DFT results

tetragonal CoAlGe (P4/nmm)
functional: SOGGA
remark: doubtful: it includes the strain energy of another functional's geometry
ΔHf: -0.39 eV per atom

A15 Ta3Au (Pm-3n), Ge substituting for Au, 1 in every 8 substituted
functional: DFT-r2SCAN
ΔE_sub: -0.92 eV